Computed values

monoclinic RhMn2Se4 in No. 12, ↑↑↓ spin order by vdW-DF-cx => maximum local spin moment 2.932 μ_B, E − E(FM start) 12.23 meV per Mn atom